Calculated properties

According to r²SCAN on HSE06 geometries, Pd on Al's site in wurtzite AlN (P63mc) (charge 0, spin 3/2, about C3v symmetry, nucleus: Al with 4 N at 1.89 to 1.91 Å, 4.98 Å from the atom with the most spin) (remark: the isotropic part lacks core polarization) has an isotropic component of the aluminum-27 hyperfine interaction of 2.00 MHz and a ²⁷Al anisotropic hyperfine constant b (A∥ = a + 2b) of 0.38 MHz.